r2SCAN+U predicts that Ti4Ba3O9 in C2 has a modulus of rigidity of 61 GPa and a Young's modulus of 158 GPa. r²SCAN predicts that La2Zr3Ge4 in P21/c has a calculated density of 6.89 g/cm3, an energy relative to competing phases of 3 meV/atom, a cohesive energy Ec of 5.43 eV per atom and a Fermi-level density of states of 0.61 per eV per atom. HSE gives orthorhombic lutetium chromite a heat of formation of -3.04 eV per atom. r²SCAN gives the (110) surface of AgCu7 in Fm-3m (remark: on (110), next to Cu) a r2SCAN H2O(g) dissociative chemisorption barrier of 0.72 eV, a r2SCAN activation energy for dissociation of adsorbed H2O of 1.12 eV, a r2SCAN transition-state energy for H2O dissociation of 0.715 eV and a r2SCAN energy of H2O fragments coadsorbed on neighboring sites of -0.64 eV. r2SCAN+rVV10 predicts that MgGa2Te4 in P-3m1 has a sliding barrier ΔE_slide of 1.84 meV Å⁻² and an interlayer slip barrier (harder-to-shear interface if there are two) of 1.84 meV Å⁻². r2SCAN+rVV10 predicts that KGeON in Pca2_1 has a bulk elastic modulus of 87 GPa. r²SCAN predicts that Zn2Y5 in C2/c has an average energy of a set of vacancies of 1.11 eV. GGA-PBEsol gives Sr23BeHf4O32 in Cm a heat of formation of -2.97 eV per atom. r²SCAN gives BaSi6ON8 in Imm2 a r2SCAN-calculated ε_inf of 3.97. r²SCAN predicts that InAgZr in F-43m has a heat of formation of -0.15 eV per atom. r²SCAN gives the (321) surface of germanium-II a work function of 4.60 eV. Experiment gives Ge (Fd-3m) a work function of 4.8 eV (in vacuum). r2SCAN+rVV10 gives the (130) surface of clinoenstatite-type magnesium metagermanate a surface energy σ of 1.33 J/m^2.